Simulation summary

Calculations on SrGa2Al2 (space group I4/mmm) with DFT (r2SCAN) yield a total magnetic moment per atom of 0.00 μ_B/atom.

With hybrid DFT (HSE06), we obtain for TaNbO4 (space group I41md) a total magnetic moment per atom of 0.00 μ_B/atom.

With the Boltzmann equation for a metal (on r²SCAN's electron-phonon coupling, with PBEsol's spin-orbit correction), we obtain for PbTi3N2 (space group P6_3/mmc) an electron MFP at room temperature (r²SCAN, incl. SOC correction if any) of 2.2 nm, a phonon-limited electrical resistivity at room temperature (r2SCAN, including any spin-orbit correction) of 50.21 μΩ cm, a r2SCAN resistivity of a square wire of width 8 nm at room temperature, including any spin-orbit correction of 47.5 μΩ cm, a Drude scattering time τ at room temperature of 4.84 fs, a ratio of worst-direction to best-direction resistivity in r2SCAN, after any SOC correction of 2.55 and a minimum over directions of the phonon-limited resistivity ρ at room temperature (r2SCAN, with SOC correction if any) of 40.04 μΩ cm.

With r²SCAN, for the best-conducting or the mean polarisation, we obtain for TmMn2O6 (space group P-31m) a lowest plasmon energy (best-conducting or mean polarization) of 0.87 eV.